DFT results

formula	symmetry	case	theory	result
alpha-cristobalite SiO2 (101) surface carrying 4.9 × 10¹⁴ single silanols/cm²	-	band of the O-H stretch of hydrogen-bonded OH bonded to Si (2 modes per cell) at the reacting site before the step Hf-O-H* + TiCl4 → Hf-O-TiCl3* + HCl (earlier: HfCl4 binds at O-H and loses Cl as HCl, then H2O replaces the grafted group's Cl with OH, releasing HCl (three times)), 1.6 nm² cell	r2SCAN+rVV10	average interatomic distance in the bonds that stretch 0.983 Å; bond-parallel Cartesian force constant k∥ between the two bonded atoms 39.5 eV/Å²; H···O H-bond distance 1.77 Å
monoclinic HfO2	P21/c	La on Hf's site next to Nb on Hf's site, charge -1, spin 1/2, about C1 symmetry, nucleus: Hf with 7 O at 2.04 to 2.25 Å, 3.51 Å from the atom with the most spin	PBEsol on HSE06 geometries	integrated spin magnetization in the atom's Voronoi volume 0.003 electrons